trigonal GeBr$_2$ (P$\bar{3}$m1) by r²SCAN+rVV10 → theoretical direct band gap 2.413 eV
Sn2HfF8 (C2/m), +0.75% biaxial strain in the (001) plane by rev-vdW-DF2 → V/N 17.1 A^3/atom
monoclinic Pd$_4$CuAu (C2/m) by BEEF-vdW → V/N 15.7 A^3/atom
Nb2W3Sn (Cmmm) by PET-OMat-S (machine-learned potential) → heat of formation 0.21 eV per atom
Hg3S2Te (Cc), P1 order by r²SCAN → V/N 29.0 A^3/atom
orthorhombic MnAg$_6$Pt$_2$ (Immm), no spin by GGA-PBEsol → DOS within ~0.4 eV of E$_F$ 1.198 states/eV per atom, energy relative to the FM-initialized state 2188 meV per Mn atom
Zn6Hg2S6TeSe (Imm2), -0.8% biaxial strain in the (001) plane by Stillinger-Weber (force field) → total energy per atom referenced to zero strain 0.917 meV atom⁻¹, mean in-plane normal stress in the tension-positive convention -0.820 GPa
monoclinic Ir$_3$Rh$_3$Pt$_2$Al$_8$ (C2/m) by r²SCAN → crystallographic density D$_x$ 11.37 g/cc, mean distance to the closest neighbouring atom 2.589 angstrom, unit cell dimension a 8.209 angstrom, lattice parameter b 6.463 angstrom, unit-cell parameter c 9.176 angstrom, conventional-cell β 116.5 degrees
cubic Rh$_7$Ag (Fm$\bar{3}$m), -1.2% biaxial strain in the (001) plane by r²SCAN → DOS within ~0.2 eV of E$_F$ 1.434 states/eV per atom, total energy per atom referenced to zero strain 4.533 meV atom⁻¹, mean in-plane normal stress in the tension-positive convention -4.390 GPa
trigonal Rb$_2$Li$_4$UO$_6$ (P$\bar{3}$m1) by PBEsol+U+D3(BJ) → hole conductivity effective mass (directional harmonic mean) 1.720 m_e
tetragonal Sr$_5$Bi$_2$OTe (P4/mmm), on the lattice of Sr5Bi2OSe by GGA-PBEsol → C$_{33}$ 92.80 GPa, C$_{44}$ 16.36 GPa, Poisson's ratio (Hill) 0.266, speed of sound (longitudinal, polycrystalline) 3.671 km s⁻¹, polycrystalline transverse sound velocity 2.072 km s⁻¹, θ$_D$ from the mean sound velocity 217.8 K
tetragonal ordered Hg$_{0.25}$Zn$_{0.75}$Se (I$\bar{4}$2m) by PET-MAD-S 1.6 (machine-learned potential) → B$_0$ 57 GPa